Computed values

According to DFT-r2SCAN, hexagonal Y3Mg3Ag2Au (P-62m) has an E_f of -0.4 eV atom⁻¹.

According to r2SCAN+U, rhombohedral La3PuO6 (R-3) has an E_f of -3.7 eV atom⁻¹.

At the DFT-r2SCAN level, tetragonal BaPd3P (P4/nmm) shows an E_f of -0.8 eV atom⁻¹.

According to DFT-r2SCAN, triclinic CrW2TeO12 (P1) has an E_f of -1.8 eV atom⁻¹.

According to DFT-r2SCAN, orthorhombic Ba(NH3)(BH4)2 (Pnma) has an E_f of -0.4 eV atom⁻¹.

According to DFT-r2SCAN, orthorhombic ScMgZr6 (Amm2) has an E_f of 0.0 eV atom⁻¹.

According to DFT-r2SCAN, tetragonal LaNi2Sn2 (P4/nmm) has an E_f of -0.6 eV atom⁻¹.

According to r2SCAN+rVV10, monoclinic FeNb3Se10 (Pm) has an E_f of -0.7 eV atom⁻¹.

At the DFT-r2SCAN level, HfZr6Zn2 (P-1) shows an E_f of 0.0 eV atom⁻¹.

According to DFT-r2SCAN, tetragonal MnRh6Sn (P4/mmm) has an E_f of -0.2 eV atom⁻¹.

At the r2SCAN+rVV10 level, monoclinic Ba2GaSiP (P2_1/m) shows an E_f of -0.8 eV atom⁻¹.

At the r2SCAN+rVV10 level, C10H10N2O4 (P21/c) shows an E_f of -0.2 eV atom⁻¹.

At the DFT-r2SCAN level, orthorhombic Zr3Cu9Al2 (Immm) shows an E_f of -0.2 eV atom⁻¹.

According to r2SCAN+rVV10, Ra2VSe4 (P21/m) has an E_f of -1.7 eV atom⁻¹.

According to DFT-r2SCAN, orthorhombic Cs2RbMgH5 (Immm) has an E_f of -0.3 eV atom⁻¹.

According to DFT-r2SCAN, tetragonal La3Mn2N6 (I4/mmm) has an E_f of -1.1 eV atom⁻¹.

At the DFT-r2SCAN level, Fe12Ge3As2 (R32) shows an E_f of 0.0 eV atom⁻¹.

According to DFT-r2SCAN, NiSiSb (P21/c) has an E_f of -0.1 eV atom⁻¹.

At the r2SCAN+rVV10 level, monoclinic MnSe2Br (C2/m) shows an E_f of -0.6 eV atom⁻¹.

According to r2SCAN+U, monoclinic Np2O4F (C2/m) has an E_f of -3.4 eV atom⁻¹.

At the DFT-r2SCAN level, hexagonal Zr6MnAl2 (P-62m) shows an E_f of -0.2 eV atom⁻¹.

According to r2SCAN+rVV10, trigonal Cs3Cd2PuCl9 (P-3m1) has an E_f of -2.0 eV atom⁻¹.

At the r2SCAN+rVV10 level, CuHgUI6 (C2) shows an E_f of -0.6 eV atom⁻¹.

At the r2SCAN+rVV10 level, cubic K9Fe2S7 (P2_13) shows an E_f of -1.2 eV atom⁻¹.

According to r2SCAN+rVV10, C18H48Si4Sn (R3) has an E_f of -0.2 eV atom⁻¹.

At the r2SCAN+rVV10 level, monoclinic RbCr5Te8 (C2/m) shows an E_f of -0.6 eV atom⁻¹.

According to DFT-r2SCAN, La3RuPd2 (P4/mmm) has an E_f of -0.6 eV atom⁻¹.

According to DFT-r2SCAN, hexagonal La3Cr2C6 (P6_3/m) has an E_f of -0.3 eV atom⁻¹.

At the DFT-r2SCAN level, tetragonal TiNi15Sn4 (P4/mmm) shows an E_f of -0.2 eV atom⁻¹.

According to r2SCAN+U, ThNp2F11 (Ibam) has an E_f of -4.1 eV atom⁻¹.

At the DFT-r2SCAN level, triclinic Cs2Pd(NO2)2Cl2 (P-1) shows an E_f of -1.0 eV atom⁻¹.

According to DFT-r2SCAN, trigonal AlAmTeO6 (P-31c) has an E_f of -2.4 eV atom⁻¹.